We ran optB88-vdW on MoW$_{2}$Ta$_{2}$S$_{10}$ (space group Cm) and found that its electronic density of states near the Fermi level (within about 0.4 eV) is 0.238 states/eV per atom.